First-principles data

At the RPBE level, interstitial oxygen at the asymmetric 35.4° Σ27 grain boundary (1 4̄ 1)/(1̄1 4̄ 5) in face-centred cubic copper (number 1 of 91 candidate sites, most stable first, ranked by a machine-learned force field, solute areal density 1.23 nm⁻²) (remark: not checked against measurements) shows a segregation energy E_seg, referenced to the lowest-energy site in bulk Cu (negative means segregation is favorable) of -1.12 eV.